GeSi$_2$N$_4$ (R3m)
functional: PBE
remark: without LO-TO splitting
maximum zone-center phonon frequency (no LO-TO splitting): 910 cm^-1